First-principles data

amorphous In-Zn-O with In:Zn = 2:1, O atom (neighbours Zn at 2.01 Å (which has 4 O), In at 2.11 Å (5 O), In at 2.20 Å (5 O), In at 2.32 Å (4 O); 3.29 Å from the defect) at an O vacancy (charge 0; the missing O was bonded to 3 In; nearest metals In at 1.4 Å, In at 2.1 Å, In at 2.4 Å, In at 3.3 Å and In at 3.3 Å), 1 eV broadening, energy scale calibrated to ZnO's measured peak; r2SCAN with a full core hole (remark: not checked against measurements; a learned potential made the glass); O K-edge XANES peak height (absolute cross section, peak 1 of 2): 0.87 Mb; O K-edge absorption cross section at the 2nd of 2 peaks: 1.06 Mb
α-gallium nitride, P–Mn defect pair (PN–MnGa), charge +2, spin 1, about C3v symmetry, nucleus: N with 1 Mn at 1.80 Å and 3 Ga at 2.02 to 2.04 Å, 1.8 Å from the atom with the most spin, mean of 3 alike; PBEsol on HSE06 geometries; ¹⁴N isotropic hyperfine coupling constant: -1.72 MHz; ¹⁴N anisotropic hyperfine constant b (A∥ = a + 2b): -1.15 MHz; CQ(¹⁴N): 0.24 MHz; site spin magnetisation (Voronoi-cell integration): 0.008 electrons
alpha-quartz silica (P3_221), O–Zr defect pair (O_i–Zr_Si), net spin 1 μB at charge -1 and 0 μB at charge -2, in a metastable form at charge -2; DD-r2SCAN (remark: one vibration describes it poorly; such values missed their lab check); mean number of phonons emitted (Huang–Rhys factor) on relaxing in charge state -1 from the charge -2 geometry: 51; accepting-mode phonon energy ħΩ for charge state -1, along the -1/-2 configuration coordinate: 45 meV; mean number of phonons emitted (Huang–Rhys factor) on relaxing in charge state -2 from the charge -1 geometry: 41; accepting-mode phonon energy ħΩ for charge state -2, along the -1/-2 configuration coordinate: 57 meV
an O vacancy holding one H in amorphous Ga-Sn oxide (Ga:Sn = 1:1); r²SCAN (remark: a learned potential made the glass; not checked against measurements; the RPA puts such levels lower in energy; some of its traps are shallow in r2SCAN, and may ionise in a larger cell; at some sites another trap is over 1 eV lower); σ of ε(+1/-1) over sites: 0.31 eV; standard deviation of the (+1/-1) charge transition level over sites, after any downhill hop in each charge state: 0.41 eV